transition-state theory on HSE06-D3(BJ)//r²SCAN+rVV10 run on amorphous SiO2 surface with an OH density of 4.1 nm⁻², reaction O-H* + SiMe3Cl → O-SiMe3* + HCl (SiMe3Cl = chlorotrimethylsilane), supercell area 1.45 nm², p_gas = 10 Pa (remark: not checked against measurements; one patch of a glass that a learned potential made; the slab has a lower form) finished: E_a for desorption of the gaseous product (Arrhenius, 250 °C) = 0.28 eV, log10(k_des/s⁻¹) of the gaseous product at 250 °C = 12.7
transition-state theory on ωB97M-V//r²SCAN+rVV10 run on β-Si3N4(0001) surface with OH and NH densities of 6.0 and 6.0 nm⁻², respectively, reaction Ru(tmm)(CO)3 → Ru(tmm)(CO)2* + CO (Ru(tmm)(CO)3 = tricarbonyl(trimethylenemethane)ruthenium), supercell area 1.50 nm², p_gas = 10 Pa (remark: not checked against measurements; the slab has a lower form; with estimated vibrations) finished: E_a for desorption of the gaseous product (Arrhenius, 250 °C) = 0.20 eV, log10(k_des/s⁻¹) of the gaseous product at 250 °C = 11.6